DFT results

- KScS2 in R-3m: DFT-r2SCAN rms displacement along one axis at 0 K (K) 0.059 Å, rms displacement along one axis at 0 K (Sc) 0.047 Å, rms displacement along one axis at 0 K (S) 0.051 Å
- BaSiAs2 in I-42d, at 300 K: r²SCAN+rVV10 median free path (heat carriers) 12 nm, median speed (heat carriers) 2.0 km/s, median lifetime (heat carriers) 7.6 ps